First-principles data

r²SCAN, from the Fermi surface predicts that VFe4Al8 (space group I4/mmm) has a mean plasma frequency of 3.46 eV.

r²SCAN, from the Fermi surface gives blue gold (AuIn2) a mean plasma frequency of 7.64 eV.

r²SCAN, from the Fermi surface gives LaPt2Si (space group Cmcm) a mean plasma frequency of 4.34 eV.

r²SCAN, from the Fermi surface gives tetragonal LaNi2Ga2 (space group No. 139) a mean plasma frequency of 4.86 eV.

r²SCAN, from the Fermi surface gives rhombohedral Pt2Te3 (space group No. 166) a mean plasma frequency of 3.69 eV.

r²SCAN, from the Fermi surface predicts that orthorhombic YPtSi (space group No. 62) has a mean plasma frequency of 4.03 eV.

r²SCAN, from the Fermi surface gives CaCu3V4O12 (space group Im-3) a mean plasma frequency of 2.03 eV.

r²SCAN+rVV10, from the Fermi surface gives Ta14Re2PdSe2 (space group I4/mmm) a mean plasma frequency of 4.29 eV.

r²SCAN, from the Fermi surface gives monoclinic NaNi2O4 (space group No. 12) a mean plasma frequency of 1.86 eV.

r²SCAN+rVV10, from the Fermi surface predicts that trigonal Lu2NBr2 (space group No. 164) has a mean plasma frequency of 3.39 eV.

r²SCAN, from the Fermi surface predicts that orthorhombic Y3Pt4Si4 (space group No. 71) has a mean plasma frequency of 3.71 eV.